Computed values

Compound & Space group & System & measured & Method & Remark & Formation enthalpy [eV/atom] \\
\hline
NbTa2C3 & P3 & - & - & DFT-PBEsol & - & -0.1 \\
As4Se3S3 & - & 2D sheet & - & DFT-PBEsol & - & -0.1 \\
Cu2Mg2SiGeO8 & Imm2 & - & - & DFT-PBEsol & - & -1.9 \\
Ti3NbSi2Ge2 & Pmm2 & - & - & DFT-PBEsol & - & -0.5 \\
Al2CS & R-3m & - & - & PET-MAD-S 1.6 (machine-learned potential) & - & -0.5 \\
clinoenstatite (MgSiO3) & P21/c & - & formation enthalpy -1548.9 kJ/mol, or -3.2107 eV/atom (clinoenstatite, 298.15 K, HF solution calorimetry) & SevenNet-l3i5 (machine-learned potential) & - & -2.8 \\
Cd4CCl4 & I4/mmm & - & - & DFT-r2SCAN & - & -0.5 \\
Mg4PbSeTe4 & R3m & - & - & MACE-MPA-0 (machine-learned potential) & - & -0.8 \\
ZnPb2S2Se & I-4m2 & - & - & PET-OMAD-S (machine-learned potential) & - & -0.4 \\
TiZrBa2Se6 & P-3m1 & - & - & PET-OMAD-S (machine-learned potential) & - & -1.6 \\
ScCo6AsP3 & P-6m2 & - & - & SCAN & doubtful: it includes the strain energy of another functional's geometry & -0.6 \\
Pt3Ti5Si8 & Pm & - & - & DFT-PBEsol & - & -0.7 \\
GeSc4Te7 & P-3m1 & - & - & DFT (LDA) & doubtful: it includes the strain energy of another functional's geometry & -1.0 \\
Al6Pt3Ir & P3m1 & - & - & DFT-PBE & doubtful: it includes the strain energy of another functional's geometry & -0.9 \\
Ba3PbTa2O9 & P63/mmc & - & - & DFT-r2SCAN & - & -3.0 \\
WGe2 & P6222 & - & - & DFT (LDA) & - & 0.0 \\